Simulation summary

At the hybrid DFT (HSE06) level, a (001) slab of C8H6Br2CdN4 (Cmcm) (Br termination above CdC8N4H6, from the bulk band edges) shows an ionization potential (IP) of 7.8 eV.
According to hybrid DFT (HSE06), the (110) surface of SrAlNbO5 (C2/c) (ending in Sr over O, from the bulk band edges) has an ionization potential (IP) of 5.0 eV.
According to DFT (r2SCAN), a (11-1) slab of Cu2ZnSiSe3S (Cm) (half a layer of Zn termination above S, from the bulk band edges) has an ionization potential (IP) of 5.2 eV.
According to hybrid DFT (HSE06), a (11-1) slab of Cs2K4Fe2O5 (C2/m) (Cs termination above K, from the bulk band edges) has an ionization potential (IP) of 2.2 eV.
According to DFT (r2SCAN), a (010) slab of Li5TaO5 (C2/m) (Li5TaO5 termination above Li5TaO5, from the bulk band edges) has an ionization potential (IP) of 5.8 eV.
According to hybrid DFT (HSE06), a (010) slab of CsDyZnSe3 (Cmcm) (Cs termination above 2 Se, from the bulk band edges) (remark: 4f levels left out) has an ionization potential (IP) of 3.6 eV.
At the hybrid DFT (HSE06) level, the (121) surface of Cu2(OH)3Cl (P21/m) (ending in 3 O over H3Cl, from the bulk band edges) shows an ionization potential (IP) of 7.1 eV.
According to hybrid DFT (HSE06), the (100) surface of Ag3FeF8 (P1) (ending in Ag over F, from the bulk band edges) has an ionization potential (IP) of 8.2 eV.